DFT results

## Ca3PtGa3Sn2 (space group No. 157), neutral V_Sn center, 27-atom cell, μi = μi(pure element)
hybrid DFT (HSE06) results
remark: doubtful: it includes the strain energy of another functional's geometry
energy of formation: 0.84 eV

## Ta3NbW2Ru2 (space group No. 25), neutral Nb_W center, 32-atom cell, μi = μi(pure element)
r²SCAN+SOC results
remark: doubtful: it includes the strain energy of another functional's geometry
energy of formation: 0.12 eV